Simulation summary

LDA gives KZn2AlO4 (I-42m) a volume of 11.8 Å³/atom.
PBEsol gives PdCoSi2 (P21) a volume of 12.2 Å³/atom.
PET-OMat-S (machine-learned potential) predicts that Zr2Ir3In2 (R-3m) has a volume of 19.4 Å³/atom.
PBEsol gives Al3GaO6 (Pc) ([010] axis strained uniaxially by -1%) a volume of 8.6 Å³/atom.